Calculated properties

AlRh$_3$Sc$_2$ (Cmmm)
functional: DFT (r2SCAN)
mean Bader effective charge Q$_B$ of Sc: 1.57 e
mean Bader effective charge Q$_B$ of Rh: -1.61 e
mean Bader effective charge Q$_B$ of Al: 1.68 e